DFT results

peroxyacetic acid oxidation of the Ge-Ge bond in GeH(SiH3)2-GeH3, a cluster model of SiGe, in water, single-step oxidation in 1 M etchant, 3 extra water molecules treated explicitly / ωB97M-V/SMD//B3LYP-D4 (remark: this method missed its lab check; probably too high, as this functional overestimates saddles with a long O-O bond) / electronic energy of the transition state relative to the separated reactants (2 Ge-O bonds form, Ge-Ge breaks, O-O breaks and H transfer) 106.8 kJ/mol
unsupported 2-cation-layer (010) slab cleaved from ferroelectric o-Hf0.5Zr0.5O2 (Pca21), polarization along c, alternating Hf and Zr planes, in-plane cell relaxed, area taken as cut, unpassivated / r2SCAN+rVV10 (remark: not checked against measurements; the film left that phase as it relaxed, and what it became depends on the search; rough) / triplet energy relative to the singlet 5.9 eV
hydroxylated monoclinic HfO2(-111), with 2.3 terminal OH and 2.3 bridging OH per nm², one impact of a neutral 25 eV Ar atom, incident along the normal, on a line that passes 0.89 Å from O 1.8 Å below the top and 1.97 Å from O 1.3 Å below the top, slab at 0 K / r2SCAN+rVV10 on r2SCAN geometries (remark: not checked against measurements; one trajectory, not a mean; too near zero to tell its sign) / net energy change of the relaxed slab plus any departed species at rest, relative to the pristine slab and the free projectile 0.19 eV
pristine anatase TiO2(101), O atom (bonded to H and C, and to Ti of the surface) of intact adsorbed EtOH, adsorbed at an areal density of 0.86/nm² / r2SCAN+rVV10 / internuclear distance of the oxygen-hydrogen bond 0.97 Å / internuclear distance of the oxygen-carbon bond 1.45 Å / d(O–Ti_surf) 2.21 Å / vertical distance above the highest heavy atom of the adsorbate-free surface 1.2 Å
adsorbed CH2CCHCCH on the Al/Cu-terminated (001) facet of the η2 phase of CuAl (lattice parameters a > c > b) / detailed balance with unit sticking on optB88-vdW//rev-vdW-DF2 (remark: the same calculation in rev-vdW-DF2 missed its lab check on binding energies) / log10 of the desorption rate constant in s⁻¹ at 200 °C -14.3 / log10 of the desorption rate constant in s⁻¹ at 300 °C -8.4 / log10 of the desorption rate constant in s⁻¹ at 400 °C -4.2
zinc monoxide [P6_3mc, No. 186], wurtzite phase, tensile loading in the [2-1-10] direction under 8 GPa constant confining pressure, remaining stresses relaxed, stress and strain measured from the hydrostatically compressed state / RPBE (remark: not checked against measurements) / tensile σ_ideal (first true-stress peak) 12.4 GPa / engineering strain corresponding to the ideal tensile strength 16.2 %
Y interstitial in amorphous SiBCN with an H content of 8%, averaged over the lowest-energy site in each cell / DD-PBE0 on r2SCAN geometries (remark: not checked against measurements; the glass is a bond-switching model; the guest binds to a flaw of the glass in some cells; a charge between them is left out, as it didn't stay on the guest) / ε(3+/+) − E_v 1.18 eV
clean c-TaN(100) with a distorted structure, C atom (bonded to H and 2 C, and to Ta of the surface; C-C 1.37 to 1.48 Å, C-surface Ta 2.82 Å; one of 4 alike) of intact adsorbed benzene, adsorbed at an areal density of 0.65/nm² / r2SCAN+rVV10 (remark: the thin slab distorts; the surface is metastable, as it has a lower form) / internuclear distance of the carbon-hydrogen bond 1.09 Å / vertical distance above the highest heavy atom of the adsorbate-free surface 1.9 Å
SiO2(101) (α-cristobalite, 4.9 single silanols/nm²), band of the O-C stretch of CH3 bonded to O (the higher in wavenumber of 2 such; 2 modes per cell) at the reacting site after the step Hf-O-H* + Ti(OMe)4 → Hf-O-Ti(OMe)3* + MeOH (earlier: HfCl4 binds at O-H and loses Cl as HCl, then H2O replaces the grafted group's Cl with OH, releasing HCl (three times)), 1.6 nm² supercell / r2SCAN+rVV10 (remark: such values missed their lab check in r2SCAN+rVV10; the product may have lower forms) / intensity-weighted mean harmonic frequency 1159 1/cm / harmonic frequency with H replaced by D 1157 1/cm
wurtzite GaN [P63mc], Mg on Ga's site next to Sn on Ga's site, charge 0 / r²SCAN (remark: such values missed their lab check) / initial-state chemical shift of the nitrogen 1s binding energy for one atom 1.2 Å from the centre of the defect, referenced to the perfect lattice -0.22 eV / initial-state chemical shift of the nitrogen 1s binding energy for one atom 2.1 Å from the centre of the defect, referenced to the perfect lattice -0.62 eV / N 1s ΔBE (initial state, defective minus perfect crystal, 2-atom average at 2.6 Å from the defect center) 0.43 eV / N 1s ΔBE (initial state, defective minus perfect crystal, 2-atom average at 3.2 Å from the defect center) -0.85 eV / initial-state chemical shift of the nitrogen 1s binding energy for one atom 3.5 Å from the centre of the defect, referenced to the perfect lattice 0.43 eV / initial-state chemical shift of the nitrogen 1s binding energy for one atom 4.5 Å from the centre of the defect, referenced to the perfect lattice -0.06 eV
clean Ge(100)-p(2×2) with buckled dimers, band of the skeletal bend at Ge bonded to three Ge and N (one mode per cell) at the reacting site after the step Hf(NEtMe)4 → Hf(NEtMe)3* + NEtMe*, 1.3 nm² supercell / r2SCAN+rVV10 (remark: the product may have lower forms) / contrib. of named motion to band 26 %
(111) face of bare nickel, ordered monolayer of the carboxylic acid C7H5F9O2 (R-COOH → RCOO* + ½ H2, R = 1H,1H,2H,2H-perfluorohexyl), surface density 2.75 molecules per nm², 1 in each cell / rev-vdW-DF2 (remark: not checked against measurements) / reaction energy per molecule relative to the uncoated surface and gas-phase molecules (negative = favorable) -1.19 eV / areal reaction energy ΔE/A (uncoated surface and gas as reference, ΔE < 0 favorable) -3.3 eV/nm² / work function of the surface without the monolayer 5.36 eV
HfF4(-111), reaction HfCl2* + F* + SiCl4(g) → HfCl3* + SiFCl3(g) at a top Hf atom (originally bonded to 6 F), 1.78 nm² cell / HSE06-D3(BJ)//r2SCAN+rVV10 (remark: not checked against measurements; a state may be metastable) / ligand-uptake reaction energy -0.03 eV
CuAl2 [I4/mcm], cleavage on the (101) plane, C16 structure, cut between atomic planes 1.20 Å apart, with Al outermost on both sides / RPBE on rescaled r2SCAN geometries (remark: not checked against measurements) / ideal work of separation to form two surfaces relaxed with (1×1) periodicity 1.992 J m⁻² / unrelaxed work of separation (both surfaces combined) 2.09 J m⁻² / rigid-block cohesive strength estimated at the separation of maximum traction in r2SCAN 14.1 GPa
single Cu adatom on the V(110) surface / GGA-PBEsol / distance to the closest V atom at the transition state for the easiest surface hop 2.38 Å / perpendicular height at the transition state for the most favourable hop, referenced to the clean surface's highest atom 1.90 Å / Bader charge in the transition state (TS) of the easiest hop -0.41 e / absolute value of the Hirshfeld-projected spin moment on the adatom, easiest-hop TS 0.00 μB
adsorbate-free RuO2(110), ordered monolayer of the alcohol C4H10O (R-OH → RO* + H*, R = butyl, H* on a surface anion), surface density 3.4 molecules per nm², 2 in each cell / rev-vdW-DF2 (remark: not checked against measurements; r2SCAN+rVV10's magnetism here may be an artefact; without spin, though the layer may be magnetic) / reaction energy per molecule relative to the uncoated surface and gas-phase molecules (negative = favorable) -1.92 eV / areal reaction energy ΔE/A (uncoated surface and gas as reference, ΔE < 0 favorable) -6.5 eV/nm²